First-principles data

* t-phase HfO2 (space group P42/nmc) with 12.5 cation% Ti, in-plane lattice fixed to the polar phase's (001) plane at 0% biaxial strain, most stable orientation of this phase, one Hf28Ti4O64 special quasirandom structure: r2SCAN (remark: the same calculation in r2SCAN+rVV10 missed its lab check; the tetragonal cell is distorted, and is tetragonal only on average) mean static dielectric constant at fixed strain 37.6, static κ normal to the film at fixed strain, in-plane fourfold axis 47.5, ε_min^S (static, smallest principal value) 18.2, median principal value of the static relative permittivity tensor, constant strain 44.3, highest principal static relative permittivity at constant strain 50.4
* rs-MgO (16-f.u. supercell, 1 Mg replaced with Be), (001) film at +1% biaxial strain, space group Cm, pseudocubic axes a ≤ b, single domain at 0 K and fixed strain: PBEsol (remark: the same calculation in r2SCAN+rVV10 missed its lab check; r2SCAN+rVV10 misses the rise in permittivity seen in real (Be,Mg)O films) avg. static dielectric constant κ 10.8, out-of-plane ε(0) 9.70, a-axis static dielectric constant 11.4, zero-frequency dielectric constant for E ∥ b 11.4, static relative permittivity along the c axis 9.70
* anatase TiO2 co-doped with 3 Ga and 3 Ta on Ti sites per 8 formula units, single SQS, zero stress, space group P1, ideal anatase axes with a ≤ b, single domain at 0 K and constant strain: PBEsol (remark: the same calculation in r2SCAN+rVV10 missed its lab check) avg. static dielectric constant κ 26.1, a-axis static dielectric constant 21.1, zero-frequency dielectric constant for E ∥ b 40.5, static relative permittivity along the c axis 16.6
* Ti-doped monoclinic HfO2 (P21/c) with 25% of cation sites substituted, no applied stress, one SQS realization with cell contents Hf24Ti8O64: PBEsol mean static dielectric constant at fixed strain 22.5, ε_min^S (static, smallest principal value) 17.1, median principal value of the static relative permittivity tensor, constant strain 23.2, highest principal static relative permittivity at constant strain 27.1
* rutile TiO2 supercell (8 formula units) with 1 Er substituting for Ti and 1 F for O, most stable configuration found, fully relaxed cell, monoclinic Cm, parent rutile axes with a ≤ b, monodomain, constant strain, T = 0 K: PBEsol (remark: the same calculation in r2SCAN+rVV10 missed its lab check; undoped rutile TiO2 comes out much too soft) avg. static dielectric constant κ 74.9, a-axis static dielectric constant 75.1, zero-frequency dielectric constant for E ∥ b 75.1, static relative permittivity along the c axis 74.6
* polar orthorhombic (Pca21) ZrO2 with Ti on 6.25% of the cation sites, (111) thin film under -1% biaxial strain, one quasirandom Zr30Ti2O64 supercell: LDA (remark: not checked against measurements) mean static dielectric constant at fixed strain 25.4, static dielectric constant normal to the film at fixed strain 26.1, ε∞ (mean) 5.64, static relative permittivity εr along the long axis a at constant strain 22.0, b-axis static k value at fixed strain 27.7, static relative permittivity εr along the polar c-axis at constant strain 26.3
* polar Pca2₁ phase of HfO2 with 6.25 cat.% Al and compensating vacancies on 1.56% of O sites, no applied stress, one SQS realization with cell contents Hf30Al2O63: LDA mean static dielectric constant at fixed strain 23.2, static relative permittivity εr along the long axis a at constant strain 19.7, b-axis static k value at fixed strain 23.6, static relative permittivity εr along the polar c-axis at constant strain 26.3
* t-Hf0.5Zr0.5O2:Ga (P42/nmc) with 6.25% Ga on the cation sublattice and 1.56% charge-compensating V_O on the O sublattice, in-plane lattice fixed to the polar phase's (111) plane at +3% biaxial strain, most stable orientation of this phase, one Hf15Zr15Ga2O63 special quasirandom structure: r2SCAN+rVV10 (remark: this method missed its lab check; the tetragonal cell is distorted, and is tetragonal only on average) mean static dielectric constant at fixed strain 41.6, clamped out-of-plane static dielectric constant, with the fourfold axis tilted about 55° from the normal 32.0, ε_min^S (static, smallest principal value) 18.6, median principal value of the static relative permittivity tensor, constant strain 35.6, highest principal static relative permittivity at constant strain 70.6
* P21/c Hf0.5Zr0.5O2 co-doped with 6.25% Al and 3.12% Ge on the cation sublattice, charge-compensated by vacancies on 1.56% of O sites, no applied stress, one SQS realization with cell contents Zr15Hf14Al2GeO63: HSE06 mean static dielectric constant at fixed strain 18.3, ε_min^S (static, smallest principal value) 16.0, median principal value of the static relative permittivity tensor, constant strain 18.6, highest principal static relative permittivity at constant strain 20.2
* gadolinium-doped HfO2, monoclinic P21/c polymorph, 6.25% cation-site substitution, 1.56% of O sites vacant as compensation, in-plane lattice fixed to the polar phase's (111) plane at -1% biaxial strain, most stable orientation of this phase, one Hf30Gd2O63 special quasirandom structure: PBEsol (remark: not checked against measurements; the monoclinic phase is strongly distorted) mean static dielectric constant at fixed strain 22.9, out-of-plane static dielectric constant at constant strain, long axis about 55° and twofold axis about 55° off the film normal, the normal lying in its acute angle 22.3, ε∞ (mean) 4.90, ε_min^S (static, smallest principal value) 16.9, median principal value of the static relative permittivity tensor, constant strain 22.0, highest principal static relative permittivity at constant strain 29.7
* perovskite SrTiO3 with 2 substitutional Al_Ti and 1 V_O in 4 formula units, lowest arrangement found, stress-free, space group P4/mmm, pseudocubic axes a ≤ b ≤ c, single domain at 0 K and fixed strain: LDA (remark: the same calculation in r2SCAN+rVV10 missed its lab check; omits the quantum motion that keeps real SrTiO3 non-polar) avg. static dielectric constant κ 42.8, a-axis static dielectric constant 33.3, zero-frequency dielectric constant for E ∥ b 33.3, static relative permittivity along the c axis 61.7
* polar orthorhombic (Pca21) ZrO2 with Si on 6.25% of the cation sites, (111) thin film under +1% biaxial strain, one quasirandom Zr30Si2O64 supercell: PBEsol (remark: not checked against measurements) mean static dielectric constant at fixed strain 28.3, static dielectric constant normal to the film at fixed strain 29.2, ε∞ (mean) 5.36, static relative permittivity εr along the long axis a at constant strain 21.4, b-axis static k value at fixed strain 31.5, static relative permittivity εr along the polar c-axis at constant strain 32.1
* rutile TiO2 with 1 Al for Ti and 1 F for O in 8 formula units, lowest arrangement found, (101) film clamped to the lattice of SnO2, space group P1, the ideal rutile cell's axes, single domain at 0 K and fixed strain: r2SCAN+rVV10 with PBEsol's Born charges and ε∞ (remark: this method missed its lab check; for one orientation of the dopants; the cell is polar, so this may be a frozen ferroelectric's response; undoped rutile TiO2 comes out much too soft) avg. static dielectric constant κ 77.7, out-of-plane ε(0) 91.6, a-axis static dielectric constant 59.4, zero-frequency dielectric constant for E ∥ b 56.4, static relative permittivity along the c axis 117
* monoclinic (P21/c) HfO2 with Si on 3.12% of the cation sites and Ti on 3.12% of the cation sites, stress-free, one quasi-random Hf30SiTiO64 cell: r2SCAN mean static dielectric constant at fixed strain 18.2, ε_min^S (static, smallest principal value) 15.0, median principal value of the static relative permittivity tensor, constant strain 18.5, highest principal static relative permittivity at constant strain 21.1
* polar Pca2₁ phase of HfO2 with 6.25 cat.% Sc and compensating vacancies on 1.56% of O sites, (111) thin film under 0% biaxial strain, one quasirandom Hf30Sc2O63 supercell: PBEsol (remark: not checked against measurements) mean static dielectric constant at fixed strain 22.1, static dielectric constant normal to the film at fixed strain 21.9, ε∞ (mean) 5.10, static relative permittivity εr along the long axis a at constant strain 19.8, b-axis static k value at fixed strain 23.9, static relative permittivity εr along the polar c-axis at constant strain 22.8
* Ge-doped monoclinic HfO2 (P21/c) with 25% of cation sites substituted, no applied stress, one SQS realization with cell contents Hf24Ge8O64: LDA (remark: the monoclinic phase is strongly distorted) mean static dielectric constant at fixed strain 20.2, ε_min^S (static, smallest principal value) 15.3, median principal value of the static relative permittivity tensor, constant strain 18.8, highest principal static relative permittivity at constant strain 26.4
* t-ZrO2:Y (P42/nmc) with 6.25% Y on the cation sublattice and 1.56% charge-compensating V_O on the O sublattice, in-plane lattice fixed to the polar phase's (001) plane at +2% biaxial strain, most stable orientation of this phase, one Zr30Y2O63 special quasirandom structure: LDA (remark: the same calculation in r2SCAN+rVV10 missed its lab check; the tetragonal cell is distorted, and is tetragonal only on average) mean static dielectric constant at fixed strain 40.4, static κ normal to the film at fixed strain, in-plane fourfold axis 36.5, ε_min^S (static, smallest principal value) 19.5, median principal value of the static relative permittivity tensor, constant strain 31.8, highest principal static relative permittivity at constant strain 69.8
* polar orthorhombic (Pca21) ZrO2 with Ba on 3.12% of the cation sites and compensating vacancies on 1.56% of the O sites, (001) film at -3% biaxial strain, one quasi-random Zr31BaO63 cell: LDA (remark: not checked against measurements) mean static dielectric constant at fixed strain 23.4, static dielectric constant normal to the film at fixed strain 27.3, ε∞ (mean) 5.50, static relative permittivity εr along the long axis a at constant strain 19.7, b-axis static k value at fixed strain 23.3, static relative permittivity εr along the polar c-axis at constant strain 27.3
* anion-doped polar o-ZrO2 with 3.12% of the anion sites occupied by N and 1.56% of the O sites vacant as charge compensation, fully relaxed Zr32O61N2 supercell: r2SCAN mean static dielectric constant at fixed strain 25.7, static relative permittivity εr along the long axis a at constant strain 22.1, b-axis static k value at fixed strain 27.0, static relative permittivity εr along the polar c-axis at constant strain 28.2
* t-Hf0.5Zr0.5O2:Y (P42/nmc) with 18.8% Y on the cation sublattice and 4.69% charge-compensating V_O on the O sublattice, no applied stress, one SQS realization with cell contents Hf13Zr13Y6O61: LDA (remark: the same calculation in r2SCAN+rVV10 missed its lab check; the tetragonal cell is distorted, and is tetragonal only on average; nearer to cubic than to tetragonal) mean static dielectric constant at fixed strain 27.7, ε_min^S (static, smallest principal value) 25.4, median principal value of the static relative permittivity tensor, constant strain 27.1, highest principal static relative permittivity at constant strain 30.7
* rs-MgO (16-f.u. supercell, 2 Mg replaced with Be), one quasi-random cell, (001) film at -1% biaxial strain, space group P1, pseudocubic axes a ≤ b, single domain at 0 K and fixed strain: PBEsol (remark: the same calculation in r2SCAN+rVV10 missed its lab check; r2SCAN+rVV10 misses the rise in permittivity seen in real (Be,Mg)O films) avg. static dielectric constant κ 10.3, out-of-plane ε(0) 10.9, a-axis static dielectric constant 9.50, zero-frequency dielectric constant for E ∥ b 10.4, static relative permittivity along the c axis 10.9
* polar orthorhombic (Pca21) HfO2 with Yb on 12.5% of the cation sites and compensating vacancies on 3.12% of the O sites, stress-free, one quasi-random Hf28Yb4O62 cell: PBEsol mean static dielectric constant at fixed strain 23.4, static relative permittivity εr along the long axis a at constant strain 20.1, b-axis static k value at fixed strain 23.6, static relative permittivity εr along the polar c-axis at constant strain 26.6
* polar Pca2₁ phase of Hf0.5Zr0.5O2 with 6.25 cat.% Er and compensating vacancies on 1.56% of O sites, (001) thin film under -2% biaxial strain, one quasirandom Hf15Zr15Er2O63 supercell: PBEsol (remark: not checked against measurements) mean static dielectric constant at fixed strain 22.7, static dielectric constant normal to the film at fixed strain 24.9, ε∞ (mean) 5.26, static relative permittivity εr along the long axis a at constant strain 19.6, b-axis static k value at fixed strain 23.6, static relative permittivity εr along the polar c-axis at constant strain 24.9
* t-ZrO2:La (P42/nmc) with 12.5% La on the cation sublattice and 3.12% charge-compensating V_O on the O sublattice, in-plane lattice fixed to the polar phase's (111) plane at -2% biaxial strain, most stable orientation of this phase, one Zr28La4O62 special quasirandom structure: PBEsol (remark: the same calculation in r2SCAN+rVV10 missed its lab check; the tetragonal cell is distorted, and is tetragonal only on average) mean static dielectric constant at fixed strain 36.5, clamped out-of-plane static dielectric constant, with the fourfold axis tilted about 55° from the normal 43.6, ε_min^S (static, smallest principal value) 24.1, median principal value of the static relative permittivity tensor, constant strain 33.1, highest principal static relative permittivity at constant strain 52.2